Computed values

At the optB88-vdW//rev-vdW-DF2 level, CHC(C)O(ads) → CC(C)O(ads) + H(ads) on the Ru(10-15) surface (remark: the same calculation in rev-vdW-DF2 missed its lab check) shows an intrinsic activation energy of the surface step, from the adsorbed reactant of 0.75 eV.